Calculated properties

r2SCAN ΔSCF on r2SCAN+rVV10 geometries run on pristine cobalt (0001) substrate, surface Co atom (bonded to 9 Co, and to I of the adsorbate; 0.1 Å above the adsorbate-free surface's top heavy atom; one of 4 alike) beside intact adsorbed SiH2I2, 1.19 nm⁻² coverage (remark: its lab check passed, but had no case like this; its calibration, in a metal, may not carry over; at best metastable, as a reacted form is lower; about the mean of a spin-split line) finished: core-level Co 2p3/2 binding energy (from the Fermi level, calibrated to one measured line) = 778.27 eV
PBEsol ΔSCF on r2SCAN+rVV10 geometries run on hydroxylated m-ZrO₂(1̄11) at a bridging OH coverage of 4.5 nm⁻², Co atom (in C12H10Co2O6; bonded to 4 C and Co, and to O of the surface) of reacted dicobalt hexacarbonyl tert-butylacetylene (rearranged), 0.75 nm⁻² coverage (remark: its lab check passed, but had no case like this; its calibration, in a metal, may not carry over; other products may be lower; less sure for a transition metal in a compound) finished: core-level Co 2p3/2 binding energy (from the vacuum level of the adsorbate-free surface, calibrated to one measured line) = 785.91 eV
PBEsol ΔSCF on r2SCAN+rVV10 geometries run on bare Ir(111), Co atom (in C2CoNO3; bonded to 2 C and N, and to 2 Ir of the surface) of reacted Co(CO)3(NO) (split into C2CoNO3 (on Ir) and CO (on Ir)), coverage 0.98 per nm² (remark: its lab check passed, but had no case like this; its calibration, in a metal, may not carry over; other products may be lower; less sure for a transition metal in a compound) finished: core-level Co 2p3/2 binding energy (from the Fermi level, calibrated to one measured line) = 778.95 eV
r2SCAN ΔSCF on r2SCAN+rVV10 geometries run on pristine nickel (111) substrate, Co atom (in C6H5CoO; bonded to 6 C, and to 2 Ni of the surface) of the adsorbed product of the step CoCp(CO)2 → Co(C5H5)(CO)* + CO*, 1.20 nm⁻² coverage (remark: its lab check passed, but had no case like this; its calibration, in a metal, may not carry over; the product may have lower forms; about the mean of a spin-split line; less sure for a transition metal in a compound) finished: core-level Co 2p3/2 binding energy (from the Fermi level, calibrated to one measured line) = 778.60 eV
PBEsol ΔSCF on r2SCAN+rVV10 geometries run on bare β-Si3N4(0001), Co atom (bonded to 7 C, and to Si of the surface) of intact adsorbed CoCp(CO)2, coverage 0.67 per nm² (remark: its lab check passed, but had no case like this; the surface is metastable, as it has a lower form; its calibration, in a metal, may not carry over; less sure for a transition metal in a compound) finished: core-level Co 2p3/2 binding energy (from the vacuum level of the adsorbate-free surface, calibrated to one measured line) = 785.80 eV